With r2SCAN, we obtain for FeRu4Ga3 intermetallic in I4/mmm, #139 a Vzz(Fe) of 0.55 ×10²¹ V/m², an asymmetry parameter η of the Fe EFG tensor of 0.50, a Vzz(Ru) of 2.42 ×10²¹ V/m², an asymmetry parameter η of the Ru EFG tensor of 0.09, a size of the Ru NMR quadrupolar coupling CQ of 26.9 MHz and a highest nuclear quadrupole resonance frequency of ruthenium of 8.06 MHz.

Calculations on ScTeBr in Pmmn, #59 with r²SCAN+rVV10 yield a Vzz(Sc) of 1.55 ×10²¹ V/m², an asymmetry parameter η of the Sc EFG tensor of 0.02, a size of the Sc NMR quadrupolar coupling CQ of 8.25 MHz, a highest nuclear quadrupole resonance frequency of scandium of 1.77 MHz, a Vzz(Te) of 5.52 ×10²¹ V/m² and an asymmetry parameter η of the Te EFG tensor of 0.71.

With r2SCAN, we obtain for RhZnAl3 in P21/c a Vzz(Rh) of -3.13 ×10²¹ V/m², an asymmetry parameter η of the Rh EFG tensor of 0.01, a Vzz(Zn) of 2.61 ×10²¹ V/m², an asymmetry parameter η of the Zn EFG tensor of 0.89, a size of the Zn NMR quadrupolar coupling CQ of 7.69 MHz and a highest nuclear quadrupole resonance frequency of zinc of 2.07 MHz.

With r2SCAN, we obtain for La11Ni4Al9 intermetallic in Cmmm, #65 a Vzz(Ni) of 8.85 ×10²¹ V/m², an asymmetry parameter η of the Ni EFG tensor of 0.59, a size of the Ni NMR quadrupolar coupling CQ of 34.7 MHz and a highest nuclear quadrupole resonance frequency of nickel of 18.3 MHz.